The reaction O-H* + MoO2Br2 → O-MoO2Br* + HBr at a full inhibitor layer of aniline (bound by aniline + OH* → C6H6N* + H2O; 4.5 per nm²) on OH-terminated amorphous Al₂O₃ (7.2 OH nm⁻²) (simulation cell cross-section 1.11 nm²) was studied in r2SCAN+rVV10 (remark: one patch of a glass that a learned potential made; the slab has a lower form), where its reacting H···Br separation at the transition state equals 1.55 angstrom, its reacting Mo···O separation at the transition state equals 2.22 angstrom, its reacting O···H separation at the transition state equals 1.49 angstrom and its reacting Mo···Br separation at the transition state equals 3.09 angstrom. Within r2SCAN+rVV10, the reaction O-H* + MoO2Br2 → O-MoO2Br* + HBr at a full inhibitor layer of (dimethylamino)trimethylsilane (bound by SiMe3(NMe2) + H* → SiC3H9* + C2H7N; 2.8 per nm²), less one molecule per cell, on OH-terminated amorphous SiO₂ (4.1 OH nm⁻²) (simulation cell cross-section 1.45 nm²) (remark: one patch of a glass that a learned potential made; the slab has a lower form) is found to have a reacting H···Br separation at the transition state of 1.63 angstrom, a reacting Mo···O separation at the transition state of 2.04 angstrom, a reacting O···H separation at the transition state of 1.30 angstrom and a reacting Mo···Br separation at the transition state of 3.02 angstrom.